When a neutral Au-on-Ag antisite in Au5Ag4Zn4 [P-1] (26-atom cell, from the pure elements) is calculated with PET-OMat-S (machine-learned potential), the defect formation energy is -0.15 eV.

When ZrCuGa [Pnma] is calculated with DFT-PBEsol, the enthalpy of formation is -0.50 eV/atom.

When Cd(Ni) in bismuth nickel fluoride BiNiF6 [R-3, rhombohedral] (1 in every 4 substituted) is calculated with PBEsol+DMFT, the maximum long-time d-shell magnetic moment in the paramagnetic phase is 1.634 μB and the largest instantaneous d-shell moment m_inst is 1.768 μB.

When Mn2PtNi6 [C2/m] is calculated with DFT-PBEsol, the enthalpy of formation is -0.08 eV/atom.